Computed values

r²SCAN predicts that hexagonal Al3MgLa2 in P63/mmc, no. 194 has an ε2 at 0.5 eV excluding the intraband (Drude) term of 63, an ε2 at 0.75 eV excluding the intraband (Drude) term of 54, an ε2 at 1 eV excluding the intraband (Drude) term of 43, an ε2 at 1.25 eV excluding the intraband (Drude) term of 38, an ε2 at 1.5 eV excluding the intraband (Drude) term of 31 and an ε2 at 2 eV excluding the intraband (Drude) term of 30. r²SCAN gives tetragonal Cu2TbGe2 in I4/mmm, no. 139 an ε2 at 0.5 eV excluding the intraband (Drude) term of 22, an ε2 at 0.75 eV excluding the intraband (Drude) term of 20, an ε2 at 1 eV excluding the intraband (Drude) term of 26, an ε2 at 1.25 eV excluding the intraband (Drude) term of 27, an ε2 at 1.5 eV excluding the intraband (Drude) term of 26 and an ε2 at 2 eV excluding the intraband (Drude) term of 15.